Calculated properties

monoclinic C3H10N9NaO5 (Pc)
functional: r2SCAN+rVV10
C 2p orbital occupancy per atom: 2.3
occupied C 2p band center relative to the valence band maximum: -5.76 eV
O 2p orbital occupancy per atom: 4.9
occupied O 2p band center relative to the valence band maximum: -3.59 eV
N 2p orbital occupancy per atom: 3.2
occupied N 2p band center relative to the valence band maximum: -4.20 eV